DFT results

SrCa₂Cd₃Se₆ (C2, monoclinic) by PET-OMat-S+D3(BJ) (machine-learned potential) (remark: doubtful: the cell and its end members may not have kept one structure) => energy of mixing from SrCa5Se6 and SrCd5Se6 in the C2/m structure 22.40 meV/atom